Simulation summary

Cr₂NiFeO₈, two-dimensional crystal
functional: SevenNet-0 (machine-learned potential)
alloy formation energy referenced to the corresponding NiCrO₄ and FeCrO₄ sheets: 1.431 meV/atom

monoclinic WZnO₄ in No. 15, two-dimensional crystal, 2 monolayers
functional: DFT (LDA)
theoretical bandgap energy: 3.11 eV

rhombohedral NbTaLiNaO₆ in No. 146
functional: DFT (PBEsol)
me*: 1.12 m_0

tetragonal Ni₃Pt₂Co₃ in No. 99, Co-site Zn (next to 4 Co, 4 Ni and 4 Pt), Zn doping level: 16.7%
functional: DFT (PBEsol)
DOS within ~0.4 eV of EF: 1.202 states/eV per atom
spin polarisation near the Fermi level: -47.41 %
net μ_spin per cell: 13.55 Bohr magnetons
maximum local spin moment: 1.757 Bohr magnetons

beta-Ge₃N₄ in No. 176, N-site C (site 1 of 2), on 1 of 16 sublattice sites
functional: PBE+D3
net μ_spin per cell: 1 Bohr magnetons
maximum local spin moment: 0.591 Bohr magnetons

trigonal TaSi₃C₂Ge₂(11-20) surface in No. 156, thickness t = 8.4 Å
functional: DFT (PBEsol)
mean distance to the closest neighbouring atom: 2.034 Å
film thickness t from the outermost nuclear positions: 8.540 Å
minimum interatomic distance: 1.806 Å

monoclinic SnZrS₄ in No. 10, two-dimensional crystal, 3 monolayers
functional: DFT (LDA)
conduction band minimum below the vacuum level: 6.68 eV

trigonal ordered Cd₀.₅Zn₀.₅S(11-20) surface in No. 156, thickness t = 3.9 Å
functional: PET-MAD-S 1.6+D3(BJ) (machine-learned potential)
surface formation energy: 0.48 J/m²